A $\mathrm{Si_{Ga}}$ center (site 3 of 3) in Al$_{4}$Ga$_{3}$N$_{7}$ (#8) (1 in 6) was studied in HSE, where its theoretical widest gap near the Fermi level equals 4.130 eV and its theoretical gap between filled and empty levels equals 0.000 eV.

Within GGA-PBEsol, Zn$_{2}$Ca$_{3}$Ge$_{4}$ (#12) is found to have a density of states within about 0.2 eV of the Fermi level of 0.208 states/eV per atom, a shear modulus (Hill average) of 39.29 GPa, a Young's modulus (Hill average) of 96.59 GPa, a Poisson's ratio (Hill average) of 0.229, a longitudinal speed of sound in a polycrystal of 4.804 km/s and a transverse speed of sound in a polycrystal of 2.848 km/s.

Ta4N5 (I4/m) was studied in r²SCAN, where its density of states within about 0.4 eV of the Fermi level equals 0.177 states/eV per atom.

Within r²SCAN, a $\mathrm{Na_{Ba}}$ center in SrBa$_{2}$TeO$_{6}$ (#148) (1 in 8) (remark: doubtful: the result may have an error that comes from the set-up or the analysis) is found to have a mean distance from the doped site to its 9 nearest neighbours of 2.949 Å.

A $\mathrm{P_{Se}}$ center (site 5 of 8) in Sn$_{4}$ZrS$_{2}$Se$_{8}$ (#156) (1 in 24) was studied in r2SCAN+D3(BJ)-ATM, where its net spin moment of the cell equals 1 μB and its largest spin moment on one atom equals 0.442 μB.

In$_{2}$Zr$_{9}$Sc (#123) was studied in HSE, where its density of states within about 0.4 eV of the Fermi level equals 0.834 states/eV per atom.

Within r²SCAN, WZr$_{2}$Hf$_{3}$Si$_{6}$C$_{12}$ (#157) is found to have a density of states within about 0.4 eV of the Fermi level of 0.241 states/eV per atom and an energy of mixing from HfZrSi2C4 and HfWSi2C4 in the P3m1 structure of -4.458 meV/atom.

Ti2CoCu3Al2 (Pm) was studied in r2SCAN+rVV10+SOC, where its density of states within about 0.4 eV of the Fermi level equals 0.642 states/eV per atom.

Within r2SCAN+rVV10+SOC, the (101) facet of Hg$_{2}$SiTe$_{4}$ (#121) (16.7 Å film) is found to have an electron affinity of 4.2 eV.

Co substituting for Pd (site 2 of 5) in Pd12AuSn3 (P4/mmm) (1 in 24) was studied in GGA-PBEsol, where its substitution energy equals 1.1 eV.

The (11$\bar{2}$0) facet of ZnCuLa$_{2}$Si$_{2}$ (#187) (6.2 Å film) was studied in AM05, where its density of states within about 0.2 eV of the Fermi level equals 0.771 states/eV per atom.

ordered SrMg$_{0.25}$Zn$_{0.75}$ (#139) was studied in MACE-MPA-0 (machine-learned potential), where its formation energy equals -0.1 eV/atom.

Within r²SCAN, the (110) surface of NiSnSb (Pmn21) (8.7 Å film) is found to have a surface energy of 0.7 J/m2.

AgC$_{4}$N$_{3}$ (#46) was studied in TM, where its theoretical widest gap near the Fermi level equals 3.629 eV and its theoretical gap between filled and empty levels equals 3.629 eV.

MgCo (Fd-3m) was studied in PBEsol+DMFT, where its largest lasting moment of a d shell in the paramagnet equals 0.469 μB and its largest instantaneous moment of a d shell equals 1.459 μB.

LaYGa2 (P4/mmm) was studied in HSE, where its density of states within about 0.4 eV of the Fermi level equals 0.393 states/eV per atom.

Within r²SCAN, the (100) facet of ordered Zr$_{0.75}$Ti$_{0.25}$N (#139) (9.0 Å film) (remark: doubtful) is found to have a density of states within about 0.2 eV of the Fermi level of 0.429 states/eV per atom.

Within DFT-LDA, the (11$\bar{2}$0) facet of Al$_{3}$Ag$_{4}$ (#166) (4.3 Å film) is found to have a surface energy of 1.4 J/m2.

A neutral $\mathrm{In_{Cu}}$ center in In$_{2}$CuCo (#123) (32-atom cell) was studied in r2SCAN+rVV10, where its density of states within about 0.4 eV of the Fermi level equals 0.304 states/eV per atom, its net spin moment of the cell equals 0.000 μB and its largest spin moment on one atom equals 1.198 μB.

Within HSE, the (001) facet of IrScO$_{4}$ (#14) (7.0 Å film) is found to have a theoretical smallest direct gap of 0.565 eV.

The (110) surface of Hf2RuRh (Fm-3m) (9.1 Å film) was studied in MACE-MPA-0 (machine-learned potential), where its surface energy equals 1.6 J/m2.

Within PET-OMAD-S (machine-learned potential), the (100) surface of BaSr3Pd (I4mm) (6.0 Å film) is found to have a surface energy of 0.3 J/m2.

A neutral $\mathrm{O_{i}}$ center in Ag$_{3}$MgCa$_{4}$ (#123) (32-atom cell) was studied in SG4, where its density of states within about 0.4 eV of the Fermi level equals 0.687 states/eV per atom.

Mn$_{2}$RbCsBr$_{6}$ (#187) was studied in r2SCAN+rVV10 (remark: not the ground state), where its formation energy equals -1.8 eV/atom.